First-principles data

Formula  Space group  Case  experimental value  Functional  Remark  Result
Ag₂CuSiS₄  I-4, No. 82  -  -  r2SCAN+rVV10  doubtful: the average over energy may be far from the value at the Fermi level itself, and can even change the other way  mean density of states in a window of roughly ±0.4 eV centred on E_F 0.564 states/eV per atom
HfTi₃C₂N₂  P4mm, No. 99  -  -  TASK  -  mean density of states in a window of roughly ±0.4 eV centred on E_F 0.259 states/eV per atom
Zr8Ni3Au  C222  Pt substituting for Ni (site 1 of 3), 1 in 9  -  HSE  -  mean density of states in a window of roughly ±0.4 eV centred on E_F 0.837 states/eV per atom
Y10CdAg  I4/mmm  -  -  WC  -  mean density of states in a window of roughly ±0.4 eV centred on E_F 1.518 states/eV per atom
1T-TaS₂  -  -  -  GGA-PBEsol  -  mean density of states in a window of roughly ±0.4 eV centred on E_F 0.458 states/eV per atom
Ca₂Pd₂Sn₃Ge  Cm, No. 8  -  -  SOGGA  -  mean density of states in a window of roughly ±0.4 eV centred on E_F 0.368 states/eV per atom
MnFeAu₈Zn₆  I4/mmm, No. 139  -  -  r²SCAN  -  mean density of states in a window of roughly ±0.4 eV centred on E_F 0.304 states/eV per atom; degree of spin polarisation around E_F -17.75 %; largest local magnetic moment (spin contribution) 4.159 μB; mixing energy relative to MnAu₄Zn₃ and FeAu₄Zn₃ in the P4/mmm structure -1.972 meV per atom
full-Heusler MnCo₂Ge  -  -  ordered moment 3.6 μB (L21, for Mn)  r²SCAN  -  mean density of states in a window of roughly ±0.4 eV centred on E_F 0.374 states/eV per atom; degree of spin polarisation around E_F 58.75 %; largest local magnetic moment (spin contribution) 3.243 μB
BaCo₂P₄  I4/mmm, No. 139  Co-site Fe (FeCo), site fraction 1/8  -  HSE  -  mean density of states in a window of roughly ±0.4 eV centred on E_F 0.324 states/eV per atom
NbMoSn₂S₈  Pmm2, No. 25  Sn-site Ti (TiSn) (site 2 of 2), site fraction 1/4  -  r2SCAN+rVV10  -  mean density of states in a window of roughly ±0.4 eV centred on E_F 0.418 states/eV per atom
Cu2GeS3  Imm2  Rh substituting for Ge, 1 in 5  -  r2SCAN+D3(BJ)  -  mean density of states in a window of roughly ±0.4 eV centred on E_F 0.219 states/eV per atom
V₃Mo₄  R-3, No. 148  Mo-site Cr (Cr_{Mo}) (next to 2 Mo and 6 V), site fraction 1/16  -  DFT-LDA  -  mean density of states in a window of roughly ±0.4 eV centred on E_F 0.757 states/eV per atom
Ta₂W₃Mo₂  C2/m, No. 12  -  -  HSE  -  mean density of states in a window of roughly ±0.4 eV centred on E_F 0.392 states/eV per atom
Au₂Cu  P-62m, No. 189  -  -  r²SCAN  -  mean density of states in a window of roughly ±0.4 eV centred on E_F 0.289 states/eV per atom
BaPdGe₂  R-3m, No. 166  neutral Pd vacancy defect (VPd), periodic cell with 52 atoms  -  BEEF-vdW  -  mean density of states in a window of roughly ±0.4 eV centred on E_F 0.344 states/eV per atom
TiTa₂Nb₆  C2/m, No. 12  neutral Ti vacancy defect (VTi), periodic cell with 36 atoms  -  r²SCAN  -  mean density of states in a window of roughly ±0.4 eV centred on E_F 1.322 states/eV per atom
PdAu₁₂In₆  R-3, No. 148  -  -  optB86b-vdW  -  mean density of states in a window of roughly ±0.4 eV centred on E_F 0.300 states/eV per atom
TaNb₂Ge₂  P4/mbm, No. 127  -  -  r²SCAN  -  mean density of states in a window of roughly ±0.4 eV centred on E_F 0.505 states/eV per atom
Y₅Bi₄S  I4/m, No. 87  neutral Bi vacancy defect (VBi), periodic cell with 30 atoms  -  r²SCAN  -  mean density of states in a window of roughly ±0.4 eV centred on E_F 0.325 states/eV per atom
Zr₃InN₂  P6₃/mmc, No. 194  N-site B (BN), site fraction 1/12  -  r²SCAN  -  mean density of states in a window of roughly ±0.4 eV centred on E_F 0.438 states/eV per atom
Zr₆CoSn₂  P-62m, No. 189  neutral Co-on-Sn antisite (CoSn), periodic cell with 27 atoms  -  GGA-PBEsol  -  mean density of states in a window of roughly ±0.4 eV centred on E_F 1.090 states/eV per atom
Y4SnPTe2  P2/m  Se substituting for Te (site 1 of 2), 1 in 8  -  GGA-PBEsol  -  mean density of states in a window of roughly ±0.4 eV centred on E_F 0.310 states/eV per atom
YCuIn  P31m, No. 157  -  -  HSE  -  mean density of states in a window of roughly ±0.4 eV centred on E_F 0.363 states/eV per atom
CaScCu2Ge2  P-3m1  neutral Cu-on-Sc antisite, 24-atom cell  -  GGA-PBEsol  -  mean density of states in a window of roughly ±0.4 eV centred on E_F 0.399 states/eV per atom
Zr2Mo3Si4  P21/c  neutral Mo-on-Zr antisite, 36-atom cell  -  HSE03  -  mean density of states in a window of roughly ±0.4 eV centred on E_F 0.501 states/eV per atom
NiGa₅  I4/mcm, No. 140  Ni-site Mn (MnNi), site fraction 1/4  -  HSE  doubtful  mean density of states in a window of roughly ±0.4 eV centred on E_F 0.276 states/eV per atom
Zr₇TaC₄N₄  Pm, No. 6  Zr-site Hf (HfZr) (site 5 of 7), x_Hf = 7.14%  -  optB88-vdW  -  mean density of states in a window of roughly ±0.4 eV centred on E_F 0.313 states/eV per atom
CaTl₃  Pm-3m, No. 221  neutral Tl-on-Ca antisite (TlCa), periodic cell with 32 atoms  -  r²SCAN  -  mean density of states in a window of roughly ±0.4 eV centred on E_F 0.502 states/eV per atom
MgAgZn₂Se₄  I-42m, No. 121  -  -  rev-vdW-DF2  -  mean density of states in a window of roughly ±0.4 eV centred on E_F 0.507 states/eV per atom
Sc6FeCoAg4  Amm2  -  -  r²SCAN  -  mean density of states in a window of roughly ±0.4 eV centred on E_F 0.715 states/eV per atom; mixing energy relative to Sc₃CoAg₂ and Sc₃FeAg₂ in the Cmmm structure 0.784 meV per atom
SrCa₅Ag₆  P2/m, No. 10  neutral Ag vacancy defect (VAg) (next to 6 Ag, 6 Ca and 2 Sr), periodic cell with 24 atoms  -  optB88-vdW  -  mean density of states in a window of roughly ±0.4 eV centred on E_F 0.692 states/eV per atom
PdNiCuIn₂  P3m1, No. 156  neutral Cu-on-Pd antisite (CuPd) (next to 3 Cu, 5 In and 3 Ni), periodic cell with 30 atoms  -  DFT-LDA  -  mean density of states in a window of roughly ±0.4 eV centred on E_F 0.485 states/eV per atom